* α-cristobalite SiO2(101) with 4.9 single silanols per nm², band of the bend of OH bonded to Si (the higher in wavenumber of 2 such; one mode per cell) at the reacting site after the step O-SiH2I* + H2O → O-SiH2(OH)* + HI (earlier: SiH2I2 binds at O-H and loses I as HI), 1.6 nm² cell: r²SCAN+rVV10 (remark: such values missed their lab check in r2SCAN+rVV10; the product may have lower forms) harmonic frequency 1112 1/cm, harmonic wavenumber after deuteration (H → D) 820 1/cm
* adsorbate-free monoclinic HfO2(-111), band of the symmetric Mo-F stretch of F bonded to Mo (one mode per cell) at the reacting site after the step MoF6 → MoF5* + F*, 1.3 nm² cell: DFT (PBEsol) (remark: such values missed their lab check in r2SCAN+rVV10; other bonds also changed, which the equation doesn't show; the product may have lower forms) harmonic frequency 691 1/cm